## sodium lanthanum tantalum oxide NaLa2TaO6 (R3), N_{O} defect (site 1 of 2), on 1 of 24 sublattice sites
HSE06 results
computed largest gap near EF: 2.648 eV
computed E_gap (HOMO-LUMO): 2.417 eV
total spin magnetic moment of the cell: 1 Bohr magnetons
maximum site-projected spin moment: 0.704 Bohr magnetons

## magnesium lanthanum nitride MgLa2N2 (I4/mmm)
HSE06 results
computed band gap Eg: 0.00 eV

## cesium gold hydride Cs2AuH5 (I4mm), (100) surface, 9.3-Å-thick slab
PBEsol results
E_vac − E_CBM: 1.70 eV

## Li-Cu compound Li5Cu (Amm2)
r²SCAN+SOC results
remark: doubtful: it includes the strain energy of another functional's geometry
formation energy: 0.05 eV atom⁻¹

## barium hafnium titanium oxide Ba3HfTi2O9 (P-3m1), V_{Ba}^{0} defect (site 2 of 2), 30-atom supercell, referenced to the pure elements
r2SCAN results
defect formation enthalpy ΔHf: 9.66 eV

## EuZnSbF, (100) film, ~8 Å thick, outermost Sb replaced by Bi
PBEsol results
near-EF spin polarization: 89.24 %
maximum site-projected spin moment: 6.728 Bohr magnetons

## Cu-Ru-Ni compound CuRu4Ni3 (P2/m)
r²SCAN+rVV10 results
density of states N(E) averaged over approximately EF ± 0.4 eV: 1.230 states/eV per atom

## Mg-Rh-Ni compound Mg4RhNi (P4/mmm), (110) surface, 11.0-Å-thick slab
TM results
WF: 4.06 eV

## PdAgSn4 (P4/mmm), Pb substituting for Sn, 1 in 16
r2SCAN results
remark: doubtful
density of states N(E) averaged over approximately EF ± 0.4 eV: 0.445 states/eV per atom

## Tl2CdGeSe4 (I-42m), (001) surface, 16.7-Å-thick slab
PBEsol results
surface energy per unit area: 0.74 J m-2

## barium platinum indium oxide Ba2PtInO6 (Fm-3m), B_{i}^{0} defect, 30 atoms per supercell
r2SCAN results
density of states N(E) averaged over approximately EF ± 0.4 eV: 0.039 states/eV per atom

## Nb2CSSe, V_{Nb}^{0} defect (6-fold site) in a sheet, 35-atom supercell, referenced to the pure elements
PBEsol results
defect formation enthalpy ΔHf: 6.36 eV

## Mg-In-Sn-Bi compound MgInSnBi, (110) film, approximately 7 Å thick, indexed in the unit cell of the ordered structure
LDA results
computed band gap Eg: 0.00 eV

## Rh-Cu-Al compound Rh5CuAl4 (P4/mmm), Al_{Cu}^{0} defect, 40-atom supercell, referenced to the pure elements
MACE-MPA-0 (machine-learned potential) results
defect formation enthalpy ΔHf: -2.42 eV

## CaIn2Ir4Sn4, (001) film, about 14 Å thick (on the ordered crystal's own axes), with Si for the outermost Sn
PBEsol results
density of states N(E) averaged over approximately EF ± 0.2 eV: 0.479 states/eV per atom

## CoBiAsO5 (P-1)
HSE06 results
computed largest gap near EF: 3.753 eV
computed E_gap (HOMO-LUMO): 3.753 eV
maximum site-projected spin moment: 2.687 Bohr magnetons

## Ni2AuIn2 (P4/mbm)
PBEsol results
density of states N(E) averaged over approximately EF ± 0.4 eV: 0.508 states/eV per atom

## Pt2CuGa (I4/mmm), (100) surface, 4.0 Å film
PBEsol results
remark: doubtful
density of states N(E) averaged over approximately EF ± 0.2 eV: 0.527 states/eV per atom

## InGa4BAs6 (P-4m2), Al_{In} defect, on 1 of 4 sublattice sites
PBEsol results
substitution energy: -0.71 eV

## Cu2HfSe2S (P21/m)
PBEsol results
remark: doubtful: the gap is so narrow that the bands may be inverted
hole effective mass (harmonic mean over directions): 0.335 m_0

## Ag2AuVS4 (I-42m), (100) surface, 8.3 Å film
PBEsol results
E_vac − E_CBM: 5.55 eV

## Ta-Pt compound TaPt (P4/mmm), (101) surface, 4.6-Å-thick slab
LDA results
remark: doubtful: it includes the strain energy of another functional's geometry
surface energy per unit area: 2.51 J m-2

## Sc-Ag-In-Ga compound Sc4AgIn2Ga (R-3m), (10-10) surface, 5.6-Å-thick slab
HSE06 results
WF: 3.66 eV

## tin zirconium bromide SnZrBr6 (C2/m), sheet, 2-layer stack
rVV10 results
remark: doubtful
hole effective mass (harmonic mean over directions): 0.327 m_0

## Al2BPAs2 (P3m1), Zn_{Al} defect (next to 3 As and 1 P), on 1 of 8 sublattice sites
r2SCAN results
remark: doubtful
substitution energy: 1.01 eV

## strontium gold gallium germanide Sr2AuGa4Ge3 (P-4m2), Cd_{Au} defect, on 1 of 4 sublattice sites
PBEsol results
substitution energy: 0.81 eV

## HfZrCS (R3m), (11-20) surface, 6.7-Å-thick slab
r2SCAN results
WF: 3.53 eV

## β-Po, (11-20) surface, 11.9-Å-thick slab
r2SCAN results
remark: doubtful
surface energy per unit area: 0.31 J m-2

## Hf-Ti-Cu compound HfTi3Cu2 (P4mm)
PBEsol results
elastic constant C33: 172.8 GPa
elastic constant C44: 82.55 GPa
ν (Hill average): 0.314
aggregate compressional wave velocity VP: 5.152 km s⁻¹
transverse wave speed cT in a polycrystalline solid: 2.684 km s⁻¹
Debye temperature (elastic): 357.6 K

## platinum nickel silicide PtNi2Si3 (R3m), (11-20) surface, 3.7-Å-thick slab
HSE06 results
density of states N(E) averaged over approximately EF ± 0.2 eV: 0.468 states/eV per atom

## Sr2CaAsPO8 (R3m)
r2SCAN results
formation energy: -2.85 eV atom⁻¹

## SnGe5Te6 (Pm), Al substituting for Ge (site 3 of 3), 1 in 10
SOGGA11 results
remark: doubtful: it includes the strain energy of another functional's geometry
substitution energy: -0.70 eV